Computed values

According to DFT (r2SCAN), triclinic lithium gadolinium tungstate (P-1, triclinic) has a formation energy per atom of -2.72 eV atom⁻¹.
According to r2SCAN+rVV10, C5H4N2O7U (P21/c) has a bulk modulus B_0 of 34 GPa.